DFT results

Q: What does DFT-r2SCAN give for hexagonal YZnIn intermetallic [P-6m2, No. 187]?
A: The ρ_calc is 6.588 g cm⁻³, the average nearest-neighbor distance is 2.857 Å, the unit-cell edge length a is 4.619 Å, the lattice parameter c is 3.671 Å and the minimum distance from In to any other atom is 2.667 Å.

Task: estimate the DFT-r2SCAN result for orthorhombic Sc2CoGa2 intermetallic [Amm2, No. 38].
Answer: ρ_calc 5.617 g cm⁻³, average nearest-neighbor distance 2.546 Å, unit-cell edge length a 3.232 Å, length of lattice vector b 4.153 Å, lattice parameter c 12.70 Å and avg. NN distance at the Co site (9 neighbors) 2.651 Å

Task: estimate the DFT-PBEsol result for tetragonal Fe6CoRh intermetallic [P-4m2, No. 115].
Answer: ρ_calc 8.753 g cm⁻³, average nearest-neighbor distance 2.329 Å, unit-cell edge length a 4.549 Å, lattice parameter c 9.110 Å and average distance from the Fe site to the atoms in its nearest-neighbour shell 2.596 Å

Q: What does DFT-r2SCAN give for orthorhombic ordered Mg0.25Cd0.75ZrBi [Amm2, No. 38]?
A: The ρ_calc is 8.588 g cm⁻³, the average nearest-neighbor distance is 3.057 Å, the unit-cell edge length a is 6.376 Å, the length of lattice vector b is 6.377 Å, the lattice parameter c is 14.86 Å and the avg. NN distance at the Zr site (12 neighbors) is 3.163 Å.

Task: estimate the DFT-r2SCAN result for rhombohedral hafnium zirconium vanadium oxide HfZr3VO10 [R3m, No. 160].
Answer: ρ_calc 6.999 g cm⁻³, average nearest-neighbor distance 2.136 Å, unit-cell edge length a 3.554 Å, lattice parameter c 43.14 Å and avg. NN distance at the V site (8 neighbors) 2.092 Å

Task: estimate the DFT-PBEsol result for orthorhombic InSbSTe2 [Imm2, No. 44].
Answer: ρ_calc 6.332 g cm⁻³, average nearest-neighbor distance 2.889 Å, unit-cell edge length a 4.147 Å, length of lattice vector b 6.050 Å, lattice parameter c 21.90 Å and avg. NN distance at the In site (6 neighbors) 2.992 Å

Q: What does DFT-PBEsol give for perovskite SrVO3 (under uniaxial strain of +0.5% in the [110] direction)?
A: The ρ_calc is 5.562 g cm⁻³, the average nearest-neighbor distance is 2.066 Å, the smallest first-neighbour distance of oxygen is 1.905 Å, the largest O–ligand distance in the first coordination shell is 1.912 Å and the mean transverse strain ε_trans is -0.132 %.

Task: estimate the DFT-r2SCAN result for tetragonal Cs2GeCl2At2 [I4/mmm, No. 139].
Answer: ρ_calc 4.848 g cm⁻³, average nearest-neighbor distance 3.092 Å, unit-cell edge length a 5.464 Å, lattice parameter c 19.03 Å and avg. NN distance at the Ge site (4 neighbors) 2.732 Å